Calculated properties

When the reaction In(CH3)3(g) + NH2* → NH(In(CH3)2)* + CH4(g) (exchange with a surface group; the two bonds swap partners) at a surface Al atom on otherwise H-covered AlN(0001) (H on three top atoms in four, a neighbouring Al bears H, 1.00 nm² cell) is calculated with HSE06-D3(BJ)//r2SCAN+rVV10 (remark: not checked against measurements; a lower path may exist; other bonds change too; the surface rearranged as it relaxed), the activation barrier relative to the start of the reaction pathway is 2.25 eV, the transition state energy with respect to the isolated reactants is 0.10 eV and the reverse reaction barrier relative to the adsorbed product state is 2.62 eV.
We ran ωB97M-V/SMD//B3LYP-D4 on the aqueous reaction Si(CH3)2F-OSiH3 + H2O (Si–O cleavage, low-k organosilicate cluster model) (associative mechanism, in pure water, 3 extra water molecules treated explicitly) (remark: this method missed its lab check; no saddle was found, so a constrained structure stands in for it) and found that its electronic energy of the first transition state (Si-O bond formation) relative to the separated reactants is 41.5 kJ/mol.